DFT results

Compound & Symmetry & Case & Functional & DOS near EF (about ±0.2 eV) [states/eV per atom] & Average Fermi velocity [10⁵ m/s] & Spin polarization ratio near the Fermi energy [%] & Maximum local spin moment [Bohr magnetons] & E_strain [meV atom⁻¹] & Average in-plane normal stress (+ tensile, − compressive) [GPa] \\
\hline
Au₂CoCu & C2/m & +1% biaxial strain in the (100) plane & GGA-PBEsol & 1.029 & 2.623 & -72.69 & 1.709 & 2.292 & 2.581 \\